First-principles data

Task: estimate the r²SCAN result for orthorhombic Sc3Au2Sn in Cmmm, #65.
Answer: real relative permittivity (n² − k²) at 633 nm 1.2 and imaginary part of the relative permittivity at 633 nm 13

Task: estimate the r²SCAN result for monoclinic SrHf2F10 in C2/c, #15.
Answer: calculated lowest direct bandgap including spin-orbit interaction 7.44 eV

Task: estimate the HSE06 result for tetragonal RbCaCl3 in I4/mcm, #140.
Answer: calculated direct band gap 6.75 eV and calculated SOC-corrected band gap 6.73 eV

Q: What does r²SCAN give for trigonal CaZrTeO6 in P-31c, #163?
A: The effective mass of holes in the a–b plane is 6.2 m0 and the effective hole mass along the crystallographic c axis is 7.5 m0.

Q: What does r²SCAN+U give for monoclinic KCu3P3O8F6 in C2/c, #15?
A: The number of 2p electrons per oxygen atom in filled states is 5.1, the VBM-referenced center of mass of the occupied O 2p partial DOS is -3.17 eV, the number of 2p electrons per fluorine atom in filled states is 5.6 and the VBM-referenced center of mass of the occupied F 2p partial DOS is -4.70 eV.

Task: estimate the r²SCAN shifted to the HSE06 gap result for orthorhombic K3Ir(CN)6 in Pbcn, #60.
Answer: optical absorption edge at 1 μm⁻¹ (direct transitions only) 7.03 eV, calculated absorption edge offset above E_g 0.06 eV, optical absorption edge at 10 μm⁻¹ (direct transitions only) 7.11 eV, optical absorption coefficient for vertical transitions at a wavelength of 589 nm 0.00 per μm and maximum theoretical PV efficiency for a 0.5-micrometer-thick absorber (direct absorption only) 0.0 %

Q: What does r²SCAN give for cubic MnAu2Zn in Fm-3m, #225?
A: The C11 is 134 GPa, the C12 is 123 GPa and the C44 is 58.2 GPa.

Q: What does r²SCAN give for tetragonal SrAu3In4 in P4/mmm, #123?
A: The Sr 4d PDOS at E_F (states/eV/Sr atom) is 0.38, the Au 5d PDOS at E_F (states/eV/Au atom) is 0.080, the In 5s PDOS at E_F (states/eV/In atom) is 0.079 and the In 5p PDOS at E_F (states/eV/In atom) is 0.40.

Task: estimate the HSE06 result for rhombohedral InNb3(PO4)6 in R3, #146.
Answer: calculated bandgap 4.61 eV

Task: estimate the r²SCAN result for monoclinic CrV2Te4 in Cm, #8.
Answer: g(E_F) 0.35 per eV per atom

Q: What does r²SCAN give for orthorhombic Sr3Pd4Ge4 in Immm, #71?
A: The ε_2 at 3 eV excluding the intraband (Drude) term is 6.9 and the ε_2 at 5 eV excluding the intraband (Drude) term is 5.3.

Task: estimate the r²SCAN result for hexagonal LiMg(NH3)2(BH4)3 in P63/m, #176.
Answer: E_above_hull 0.0 meV atom⁻¹, cohesive energy per atom 3.29 eV/atom and mass density 0.89 g/cm^3